DFT results

[r2SCAN+rVV10] C₉H₆BrNO (space group C2/c, monoclinic): electric field gradient (EFG) Vzz at oxygen nuclei = 14.7 ×10²¹ V/m², asymmetry parameter of the electric field gradient at O = 0.50, magnitude of the O quadrupole coupling constant = 9.07 MHz, max. NQR freq. (O) = 2.60 MHz, electric field gradient (EFG) Vzz at nitrogen nuclei = -8.23 ×10²¹ V/m², asymmetry parameter of the electric field gradient at N = 0.15
[r2SCAN+U] Cu2 O8 Pd3 (space group C2/m, monoclinic): electric field gradient (EFG) Vzz at copper nuclei = -22.5 ×10²¹ V/m², asymmetry parameter of the electric field gradient at Cu = 0.06, magnitude of the Cu quadrupole coupling constant = 120 MHz, max. NQR freq. (Cu) = 59.9 MHz
[r2SCAN] Os2 Si2 Th1 (space group I4/mmm, tetragonal): electric field gradient (EFG) Vzz at thorium nuclei = -36.9 ×10²¹ V/m², asymmetry parameter of the electric field gradient at Th = 0.00, magnitude of the Th quadrupole coupling constant = 2778 MHz, max. NQR freq. (Th) = 833 MHz, electric field gradient (EFG) Vzz at silicon nuclei = 1.88 ×10²¹ V/m², asymmetry parameter of the electric field gradient at Si = 0.00
[r2SCAN] Ca1 Fe1 Ru1 Si2 (space group I4̄m2, tetragonal): electric field gradient (EFG) Vzz at calcium nuclei = -2.04 ×10²¹ V/m², asymmetry parameter of the electric field gradient at Ca = 0.00, magnitude of the Ca quadrupole coupling constant = 2.01 MHz, max. NQR freq. (Ca) = 0.431 MHz, electric field gradient (EFG) Vzz at iron nuclei = -1.01 ×10²¹ V/m², asymmetry parameter of the electric field gradient at Fe = 0.00
[r2SCAN] Al5 Sc1 Y4 (space group P4/mmm, tetragonal): electric field gradient (EFG) Vzz at scandium nuclei = 0.57 ×10²¹ V/m², asymmetry parameter of the electric field gradient at Sc = 0.00, magnitude of the Sc quadrupole coupling constant = 3.05 MHz, max. NQR freq. (Sc) = 0.654 MHz
[r2SCAN+rVV10] Bi3 La10 Te3 (space group P6̄2m, hexagonal): electric field gradient (EFG) Vzz at bismuth nuclei = 11.3 ×10²¹ V/m², asymmetry parameter of the electric field gradient at Bi = 0.71, magnitude of the Bi quadrupole coupling constant = 115 MHz, max. NQR freq. (Bi) = 18.3 MHz, electric field gradient (EFG) Vzz at tellurium nuclei = 1.80 ×10²¹ V/m², asymmetry parameter of the electric field gradient at Te = 0.86
[r2SCAN] Ag3Cl2F (space group I4/mmm): electric field gradient (EFG) Vzz at chlorine nuclei = 1.75 ×10²¹ V/m², asymmetry parameter of the electric field gradient at Cl = 0.00, magnitude of the Cl quadrupole coupling constant = 3.46 MHz, max. NQR freq. (Cl) = 1.73 MHz, electric field gradient (EFG) Vzz at fluorine nuclei = 3.61 ×10²¹ V/m², asymmetry parameter of the electric field gradient at F = 0.00
[r2SCAN+rVV10] Cl6 Na2 Tl1 Y1 (space group R3̄, rhombohedral): electric field gradient (EFG) Vzz at sodium nuclei = 0.21 ×10²¹ V/m², asymmetry parameter of the electric field gradient at Na = 0.00, magnitude of the Na quadrupole coupling constant = 0.540 MHz, max. NQR freq. (Na) = 0.270 MHz, electric field gradient (EFG) Vzz at thallium nuclei = 3.33 ×10²¹ V/m², asymmetry parameter of the electric field gradient at Tl = 0.00
[r2SCAN] Mg6ZnIn2 (space group P42/mnm): electric field gradient (EFG) Vzz at zinc nuclei = -1.64 ×10²¹ V/m², asymmetry parameter of the electric field gradient at Zn = 0.90, magnitude of the Zn quadrupole coupling constant = 4.83 MHz, max. NQR freq. (Zn) = 1.30 MHz, electric field gradient (EFG) Vzz at indium nuclei = 3.03 ×10²¹ V/m², asymmetry parameter of the electric field gradient at In = 0.12
[r2SCAN] ordered Rb₁.₅K₀.₅MoO₄ (space group P3̄m1, trigonal): electric field gradient (EFG) Vzz at potassium nuclei = -2.58 ×10²¹ V/m², asymmetry parameter of the electric field gradient at K = 0.00, magnitude of the K quadrupole coupling constant = 3.77 MHz, max. NQR freq. (K) = 1.88 MHz, electric field gradient (EFG) Vzz at molybdenum nuclei = -3.92 ×10²¹ V/m², asymmetry parameter of the electric field gradient at Mo = 0.00
[r2SCAN] Fe2 Ge3 Rh1 Sc3 (space group Amm2, orthorhombic): electric field gradient (EFG) Vzz at iron nuclei = 5.97 ×10²¹ V/m², asymmetry parameter of the electric field gradient at Fe = 0.41, electric field gradient (EFG) Vzz at rhodium nuclei = -3.35 ×10²¹ V/m², asymmetry parameter of the electric field gradient at Rh = 0.96
[r2SCAN+rVV10] Na2BaSnS4 (space group I-42m): electric field gradient (EFG) Vzz at sodium nuclei = 2.02 ×10²¹ V/m², asymmetry parameter of the electric field gradient at Na = 0.00, magnitude of the Na quadrupole coupling constant = 5.07 MHz, max. NQR freq. (Na) = 2.53 MHz, electric field gradient (EFG) Vzz at barium nuclei = -4.96 ×10²¹ V/m², asymmetry parameter of the electric field gradient at Ba = 0.00
[r2SCAN] CaMgAuGa (space group C2/m): electric field gradient (EFG) Vzz at calcium nuclei = 2.36 ×10²¹ V/m², asymmetry parameter of the electric field gradient at Ca = 0.42, magnitude of the Ca quadrupole coupling constant = 2.33 MHz, max. NQR freq. (Ca) = 0.490 MHz, electric field gradient (EFG) Vzz at magnesium nuclei = 1.50 ×10²¹ V/m², asymmetry parameter of the electric field gradient at Mg = 1
[r2SCAN+rVV10] C₈H₉NOS (space group P1̄, triclinic): electric field gradient (EFG) Vzz at oxygen nuclei = 16.4 ×10²¹ V/m², asymmetry parameter of the electric field gradient at O = 0.47, magnitude of the O quadrupole coupling constant = 10.1 MHz, max. NQR freq. (O) = 2.92 MHz, electric field gradient (EFG) Vzz at nitrogen nuclei = -7.71 ×10²¹ V/m², asymmetry parameter of the electric field gradient at N = 0.41
[r2SCAN] ordered Zr₂In₀.₅Ga₀.₅N (space group P6̄m2, hexagonal): electric field gradient (EFG) Vzz at indium nuclei = -24.4 ×10²¹ V/m², asymmetry parameter of the electric field gradient at In = 0.00, magnitude of the In quadrupole coupling constant = 456 MHz, max. NQR freq. (In) = 76.0 MHz, electric field gradient (EFG) Vzz at gallium nuclei = -15.7 ×10²¹ V/m², asymmetry parameter of the electric field gradient at Ga = 0.00
[r2SCAN+rVV10] Au1 K1 S2 (space group P4/mbm, tetragonal): electric field gradient (EFG) Vzz at potassium nuclei = 0.89 ×10²¹ V/m², asymmetry parameter of the electric field gradient at K = 0.00, magnitude of the K quadrupole coupling constant = 1.30 MHz, max. NQR freq. (K) = 0.652 MHz, electric field gradient (EFG) Vzz at sulfur nuclei = -17.2 ×10²¹ V/m², asymmetry parameter of the electric field gradient at S = 0.19